Simulation summary

| Compound | Space group | Case | Theory | Remark | Isotropic HFCC of magnesium-25 [MHz] | Axial component b of the ²⁵Mg hyperfine tensor (A∥ = A_iso + 2b) [MHz] |
|---|---|---|---|---|---|---|
| MgO | Fm-3m, cubic | Ag atom occupying a Mg lattice site (Ag_Mg), charge +1, spin 1, about Oh symmetry, nucleus: Mg with 6 O at 2.06 to 2.11 Å, 4.25 Å from the atom with the most spin, mean of 6 alike | r2SCAN on HSE06 geometries | the isotropic part lacks core polarization | -0.95 | -0.29 |